An O atom (bonded to 1 In, 1 Ga and 2 Zn; 3.17 Å from the defect) at interstitial H (charge -1; as a hydroxyl; nearest metals Zn at 2.4 Å, In at 2.6 Å, In at 2.6 Å, Zn at 2.8 Å and In at 3.2 Å) in InGaZnO4 in the amorphous state was studied in HSE06 on r2SCAN geometries (remark: such values missed their lab check; a learned potential made the glass; it may ionize in a larger cell; metals trap two of the electrons, and in HSE06 such forms are almost never as stable as charge +1; includes a lasting rearrangement of the glass), where its ¹⁷O quadrupolar coupling constant C_Q equals -1.46 MHz.